Simulation summary

PET-OMat-S (machine-learned potential) run on ZrTaNb4N6 in C2/m, at 5 GPa finished: volume = 11.0 Å³ per atom
CHGNet 0.3.0 (machine-learned potential) run on Ti4CN3 in R-3m finished: volume = 9.7 Å³ per atom
GGA-PBE run on Nb-Ni-Zn compound Nb3NiZn in I4mm, uniaxial strain ∥ [100]: +0.8% finished: volume = 16.0 Å³ per atom
SevenNet-0 (machine-learned potential) run on Fe-Pt-Ni compound Fe2PtNi5 in Pmmm finished: volume = 11.6 Å³ per atom